## OH-terminated α-cristobalite SiO2(101) with 4.9 OH nm⁻² as single silanols, reaction O-Ta(NMe2)2(OH)2* + H2O → O-Ta(NMe2)(OH)3* + HNMe2 (co-reactant's ligand exchange; following O-H* + Ta(NMe2)5 → O-Ta(NMe2)4* + HNMe2 and then O-Ta(NMe2)4* + H2O → O-Ta(NMe2)3(OH)* + HNMe2 and then O-Ta(NMe2)3(OH)* + H2O → O-Ta(NMe2)2(OH)2* + HNMe2; the grafted Ta is bonded to one O and one OH of the surface), lateral cell size 1.63 nm²
r²SCAN+rVV10 results
highest occupied level of the slab (after the step, with any gaseous product gone, relative to vacuum): -5.81 eV
lowest unoccupied level of the slab (after the step, with any gaseous product gone, relative to vacuum): -2.23 eV
change in the cell's outward dipole (after the step, with any gaseous product gone, from the surface before the step): -0.17 e Å

## (2×1) reconstruction of clean Si(001), reaction Si3H8(g) → SiH(SiH3)2* + H* (dissociative adsorption) at facing atoms of two dimer rows (bare Si and bare Si), lateral cell size 2.36 nm²
r²SCAN+rVV10 results
remark: its k-points omit Γ, so the gap may be too wide
highest occupied level of the slab (before the step, relative to vacuum): -5.35 eV
lowest unoccupied level of the slab (before the step, relative to vacuum): -4.77 eV